{"compound": "amorphous oxide with a metal composition of In:Ga:Zn = 3:1:1", "system": "H atom (neighbours In at 1.83 Å (which has 4 O), In at 2.09 Å (4 O); nearest O at 2.42 and 2.53 Å) at an O vacancy holding one H (charge +1; as H on metal; the missing O was bonded to 3 In and 1 Zn; nearest metals In at 2.1 Å, In at 2.2 Å, Zn at 2.2 Å, In at 2.4 Å and Ga at 2.9 Å)", "method": "HSE06 on r2SCAN geometries", "remark": "such values missed their lab check, which had only other elements; a learned potential made the glass", "quadrupole coupling C_Q of ²H [MHz]": 0.041, "field-gradient asymmetry η": 0.42}
{"compound": "zinc-blende carborundum", "system": "B–B complex (B_Si–B_Si), 3C structure, net charge 0, Cs-symmetric geometry", "method": "HSE06 at r2SCAN's lattice", "bond length B-C (the shortest at the defect) [Å]": 1.591, "mean distance from B to 3 C neighbours (for the defect's B with the longer distance to its nearest C) [Å]": 1.636}
{"compound": "hydroxylated (001) face of monoclinic-phase HfO2 bearing 7.6 bridging OH groups per square nanometer", "system": "surface Hf atom (bonded to 6 O, and to F of the adsorbate; 1.1 Å below the adsorbate-free surface's top heavy atom) beside reacted MoF6 (split into F5MoO (with O from the slab, on Hf) and F (on Hf)), coverage = 0.95/nm2", "method": "PBEsol ΔSCF on r2SCAN+rVV10 geometries", "remark": "its lab check passed, but had no case like this; its calibration, in a metal, may not carry over; other products may be lower; less sure for a transition metal in a compound", "core-level Hf 4f7/2 binding energy (from the vacuum level of the adsorbate-free surface, calibrated to one measured line) [eV]": 21.01}
{"compound": "amorphous SiO2 surface with OH at an areal density of 4.1 nm⁻²", "system": "C atom (in C4H10AlO; bonded to 3 H and C; one of 2 alike) of the adsorbed product of the step O-H* + AlMe2(OiPr) → O-AlMe(OiPr)* + CH4, coverage = 0.69/nm2", "method": "PBEsol ΔSCF on r2SCAN+rVV10 geometries", "remark": "its lab check passed, but had no case like this; one small patch, and a learned potential made the glass; the surface is metastable, as it has a lower form; the product may have lower forms", "core-level C 1s binding energy (from the vacuum level of the adsorbate-free surface, calibrated to one measured line) [eV]": 290.11}
{"compound": "interstitial hydrogen close to the interface between SiO2 and GaN(1-100)", "system": "distance 1.3 Å into GaN from interface 2, bonding: 1 N at q = +1, 3 Ga at q = -1", "method": "TASK", "remark": "one site in one model; its depth differs with its charge; the same calculation in HSE06 missed its lab check", "transition level above valence band of GaN (+1/-1) [eV]": 2.54}
{"compound": "In-Ga-O in the amorphous phase (In:Ga at. ratio 2:1)", "system": "In atom (bonded to 6 O; 2.62 Å from the defect) at interstitial H (charge +1; as a hydroxyl; nearest metals Ga at 2.4 Å, In at 2.6 Å, Ga at 2.8 Å, Ga at 2.9 Å and In at 3.0 Å)", "method": "r2SCAN", "remark": "such values missed their lab check, which had only other elements; a learned potential made the glass", "quadrupole coupling C_Q of ¹¹⁵In [MHz]": -107, "field-gradient asymmetry η": 0.30}
{"compound": "the reaction Ru(PhEt)(chd)* → Ru(chd)* + PhEt* on Ru(10-15) precovered with 5.9 O per nm²", "system": "1.69 nm² cell, PhEt: ethylbenzene, chd: 1,3-cyclohexadiene", "method": "RPBE//rev-vdW-DF2", "remark": "a bond is so stretched that an adsorbate may be little more than its pieces; the layer rearranges into a higher form than its reference, and a lower one may exist; the search may have missed a lower arrangement of the layer; the reactant is unbound in this method, so this means little; the top lies below the separated reactants or products", "activation barrier from the adsorbed reactant [eV]": -0.34}
{"compound": "beta-trisilicon tetranitride", "system": "vacancy–H complex (v_N–H_i), at the N site with 3 Si neighbors (average distance 1.74 Å), spin moment 0 μB in the 0 charge state and 1 μB in the -1 charge state, with the 0 charge state in a metastable structure", "method": "HSE06", "remark": "one charge is never the lowest (negative U); one vibration describes it poorly; from an extrapolated curve; such barriers missed their lab check, and real ones can be far lower", "classical capture barrier from the configuration-coordinate curves (electron capture at charge 0) [eV]": 0.08}
{"compound": "the reaction SiH(CH3)3* → Si(CH3)3* + H* on Mo(110) precovered with 5.3 I per nm²", "system": "1.12 nm² cell", "method": "harmonic transition-state theory on r2SCAN+rVV10//rev-vdW-DF2", "remark": "the same calculation in rev-vdW-DF2 missed its lab check on clean surfaces' barriers; may be too fast, as any rise to the separated fragments isn't counted", "log10 of the forward rate constant in s⁻¹ (200 °C)": 5.8, "log10 of the forward rate constant in s⁻¹ (300 °C)": 6.6, "log10 of the forward rate constant in s⁻¹ (400 °C)": 7.2}
{"compound": "In-Zn-O in the amorphous phase (In:Zn at. ratio 1:2)", "system": "O atom (bonded to 3 In and 1 Zn; 2.37 Å from the defect) at an O vacancy with two H 4.1 and 4.2 Å away (charge 0; as two H on metals; the missing O was bonded to 4 In; the metals nearest to the vacant site are In at 2.3 Å, In at 2.6 Å, In at 2.6 Å, In at 2.8 Å and Zn at 3.0 Å)", "method": "LAK on r2SCAN geometries", "remark": "such values missed their lab check; a learned potential made the glass", "quadrupole coupling C_Q of ¹⁷O [MHz]": 2.60}
{"compound": "niobium metal", "space_group": "Im-3m", "system": "F interstitial defect (F_i), most stable position, F coordination: 6 Nb", "method": "r2SCAN", "vibrational energy ħω of F in the fixed host (lowest of three modes) [meV]": 25, "vibrational energy ħω of F in the fixed host (middle of three modes) [meV]": 25, "vibrational energy ħω of F in the fixed host (highest of three modes) [meV]": 65}
{"compound": "near-interfacial O_i defect in an a-Al2O3/a-InGaZnO4 stack", "system": "2.3 Å into the amorphous Al2O3 from interface 1, bonded to 1 Al + 1 In + 1 O at charge +1, bonded to 2 Al + 1 In at charge -2, Fermi level at the VBM of amorphous InGaZnO4, against O2 molecules", "method": "HISS", "remark": "one site in one model; includes a wider rearrangement of the stack; the defect moves or rebonds away from this site; not converged with the cell's size; its depth differs with its charge; not checked against measurements", "formation energy (charge -2) [eV]": 5.11}
{"compound": "AlCTi2", "space_group": "P63/mmc", "system": "(10-10) cleavage, MAX-phase structure, a corrugated cut whose sides interlock by 0.88 Å, with Al outermost on both sides", "method": "r2SCAN", "remark": "this cut was chosen for its relaxed work, and a flat one may break fewer bonds", "density of broken bonds [per nm²]": 28.6}
{"compound": "reaction Al(N(CH3)2)(Me-amd)* → Al(N(CH3)2)* + Me-amd* on Al-terminated NiAl(100)", "system": "Me-amd: N,N'-dimethylacetamidinate", "method": "rev-vdW-DF2", "Al-N distance in the transition state (breaking bond) [Å]": 3.20, "magnitude of the transition state's imaginary frequency (rigid slab) [cm-1]": 84, "zero-point correction to the forward barrier [eV]": -0.08}
{"compound": "gaseous MnCl", "system": "name: manganese monochloride", "method": "G0W0@ωB97X-D3(BJ)//ωB97X-D3(BJ)", "remark": "not checked against measurements", "binding energy of occupied level 7 (counted from the highest, with levels of like energy grouped) [eV]": 14.5, "binding energy of occupied level 8 (counted from the highest, with levels of like energy grouped) [eV]": 23.6}
{"compound": "aluminium nitride", "space_group": "P63mc", "system": "yttrium on the aluminum sublattice at a threading screw dislocation with b = [0001], screw dislocation, b = [0001], line parallel to b, lowest-energy core configuration found, 1 defect per 10.0 Å of dislocation length", "method": "r2SCAN", "distance from Y to its nearest atom (at the core, charge 0) [Å]": 2.34, "Löwdin charge of Y (at the core, charge 0) [e]": 1.22, "distance of its best site from the core's centre (charge 0) [Å]": 1.8, "excess Voronoi volume of its best site in the clean core (charge 0) [%]": 18.8}
{"compound": "copper", "space_group": "Fm-3m", "system": "interstitial O paired with Mn substituting for Cu, separated by 3.05 Å, 3 host atoms adjacent to both, 6 Cu around O, 108-site supercell", "method": "r2SCAN", "change in the relaxation volume on pairing [Å³]": 0.0, "largest displacement of a host atom [Å]": 0.22, "Bader charge of Mn [e]": 0.73, "shortest Mn-Cu distance [Å]": 2.55, "displacement of Mn off the lattice site [Å]": 0.03, "Bader charge of O [e]": -1.14}
{"compound": "anatase titania", "system": "substitutional vanadium impurity at the Ti site, charge 0, spin 1/2, about Cs symmetry, nucleus: Ti with 6 O at 1.90 to 1.99 Å, 3.77 Å from the atom with the most spin, mean of 2 alike", "method": "HSE06", "remark": "hardly checked against measurements for such a metal", "principal ⁴⁷Ti hyperfine value (smallest in size) [MHz]": -0.38, "principal ⁴⁷Ti hyperfine value (middle in size) [MHz]": -0.46, "principal ⁴⁷Ti hyperfine value (largest in size) [MHz]": -1.14, "core-polarization part of the isotropic ⁴⁷Ti hyperfine coupling [MHz]": 0.30}
{"compound": "first Si-N cleavage intermediate (silicon nitride cluster model Si(NH2)F2-NHSiH3, etching species H2F3⁻, aqueous)", "system": "3 further explicit waters, etchant at 1 mol/L, associative path; at this point: adduct", "method": "ωB97M-V/SMD//B3LYP-D4", "Si-N Wiberg bond order (bond to the leaving group)": 0.74, "intrinsic atomic orbital charge on the central Si [e]": 1.92, "intrinsic atomic orbital charge on the leaving N [e]": -1.17}
{"compound": "formation of [Ce(C2O4)2(H2O)4]⁻ from [Ce(C2O4)(H2O)7]⁺ and C2O4²⁻ in aqueous solution with release of 3 H2O", "system": "ligand, in any protonation state: oxalate", "method": "ωB97M-V/SMD//B3LYP-D4 with no outer waters", "remark": "this method missed its lab check; the method's mean absolute error on like measurements is 9.3 log units", "log10 of the binding constant at 25 °C": 10.5, "standard Gibbs energy of reaction at 25 °C [kJ/mol]": -60.0}
{"compound": "gaseous SiFI", "system": "name: fluoroiodosilylene", "method": "binary-encounter-Bethe (BEB) theory on Hartree-Fock orbitals with an ωB97M-V threshold", "remark": "this method missed its lab check", "peak total electron-impact ionization cross section [Å²]": 9.08}
{"compound": "niobium disilicide", "space_group": "P6222", "system": "Mo_i diffusion", "method": "RPBE on r2SCAN geometries", "remark": "not checked against measurements", "migration barrier (in all three dimensions) [eV]": 0.83, "solution energy at the highest saddle (against bulk Mo) [eV]": 5.25}
{"compound": "diamond cubic Si", "space_group": "Fd-3m", "system": "Bi on Si's site next to Sb on Si's site, net spin 1 μB at charge +1 and 0 μB at charge 0", "method": "r2SCAN", "remark": "it has rearranged away from the named sites; the pair isn't bound at some charges; such values missed their lab check", "relaxation energy (charge +1, from the geometry of charge 0) [eV]": 0.38}
{"compound": "V_O–H complex near the a-HfO2/a-SiO2 interface", "system": "at a depth of 5.5 Å in amorphous HfO2 from interface 1", "method": "r2SCAN", "remark": "one site in one model; not checked against measurements", "binding energy (positive if bound) relative to a free H atom (charge +1 before and after) [eV]": 3.74, "binding energy (positive if bound) relative to a free H atom (Fermi level at the CBM of amorphous HfO2) [eV]": 2.91}
{"compound": "the aqueous cleavage of the Si-Si bond of SiHF2-SiH3 (a cluster model of silicon) by HF2⁻ with NH4⁺", "system": "3 further explicit waters, etchant at 1 mol/L, its parts already together, associative path", "method": "ωB97M-V/SMD//B3LYP-D4", "remark": "this method missed its lab check; in ωB97M-V/SMD it lies below a neighboring minimum, so is no barrier from that side", "Gibbs energy of the fourth transition state relative to the separated reactants (2 H transfers, 25 °C) [kJ/mol]": 26.8}
{"compound": "RuAl", "space_group": "Pm-3m", "system": "interstitial N next to a vacancy of Ru", "method": "RPBE + defect scattering theory", "remark": "not checked against measurements", "residual resistivity in the dilute limit [μΩ cm per at.%]": 10.2}
{"compound": "In-Ga-O in the amorphous phase (In:Ga at. ratio 3:1)", "system": "O atom (bonded to 4 In; 3.23 Å from the defect) at interstitial H (charge -1; as a hydroxyl; nearest metals In at 2.3 Å, In at 2.4 Å, In at 2.7 Å, In at 2.9 Å and In at 2.9 Å)", "method": "r2SCAN", "remark": "not checked against measurements; a learned potential made the glass; metals trap two of the electrons, and in HSE06 such forms are almost never as stable as charge +1; without the cell's charged background, about 0.2 eV higher per unit of positive charge; with the core hole its sign may differ", "initial-state O 1s binding-energy shift (relative to its element's mean in the defect-free film) [eV]": -0.22, "initial-state O 1s binding-energy shift (relative to the same atom without the defect) [eV]": 0.08}
{"compound": "amorphous oxide with a metal composition of In:Ga:Zn = 4:1:1", "system": "O atom (bonded to 3 In and 1 Zn; 3.18 Å from the defect) at an O vacancy holding one H (charge +1; as H on metal; the missing O was bonded to 2 In and 1 Ga; nearest metals Ga at 1.7 Å, In at 2.4 Å, In at 2.6 Å, In at 3.3 Å and In at 3.6 Å)", "method": "LAK on r2SCAN geometries", "remark": "such values missed their lab check; a learned potential made the glass; the sign means little, as η is near 1", "quadrupole coupling C_Q of ¹⁷O [MHz]": 2.65}
{"compound": "gaseous ZrCl3(O2CH)", "system": "name: trichloro(formato)zirconium", "method": "binary-encounter-Bethe (BEB) theory on G0W0 levels//ωB97X-D3(BJ)", "remark": "not checked against measurements", "total electron-impact ionization cross section at 100 eV [Å²]": 18.3, "total electron-impact ionization cross section at 200 eV [Å²]": 14.7, "total electron-impact ionization cross section at 500 eV [Å²]": 8.70, "total electron-impact ionization cross section at 1000 eV [Å²]": 5.29}
{"compound": "AlIr", "space_group": "Pm-3m", "system": "Br interstitial defect (Br_i), in equilibrium with Br2 at 1 bar, compound phases excluded", "method": "r2SCAN", "remark": "not checked against measurements; the real crystal is probably full of vacancies, unlike this ideal one; the small cell strains the interstitial, raising its energy", "log10 of the solubility in Br atoms per host atom (100 °C)": -154.8, "log10 of the solubility in Br atoms per host atom (400 °C)": -87.7, "log10 of the solubility in Br atoms per host atom (800 °C)": -56.5}
{"compound": "tin substituting for gallium together with added fluorine near the amorphous HfO2/amorphous InGaZnO4 interface", "system": "at a depth of 1.1 Å in amorphous InGaZnO4 from interface 1", "method": "r2SCAN", "remark": "one site in one model; a lower state of another sort isn't counted; includes a wider rearrangement of the stack; not checked against measurements", "binding energy (positive if bound) relative to interstitial F 5.0 Å into the amorphous InGaZnO4 (Fermi level at mid-gap of amorphous InGaZnO4) [eV]": 0.30, "binding energy (positive if bound) relative to interstitial F 5.0 Å into the amorphous InGaZnO4 (Fermi level at the CBM of amorphous InGaZnO4) [eV]": 0.28}
{"compound": "near-interfacial O_i defect in an a-La2O3/a-SiO2 stack", "system": "2.0 Å into the amorphous SiO2 from interface 1, bonded to 1 La + 1 O + 1 Si at charge 0, bonded to 2 Si at charge -2", "method": "HSE06", "remark": "one site in one model; the defect moves or rebonds away from this site; its depth differs with its charge", "net spin moment (charge state -1) [μB]": 1, "length of the O atom's shortest bond, to Si (charge state -1) [Å]": 1.667, "intrinsic atomic orbital (IAO) charge of the O atom (charge state -1) [e]": -0.59, "largest Hirshfeld spin of one atom, on O (charge state -1) [μB]": 0.66}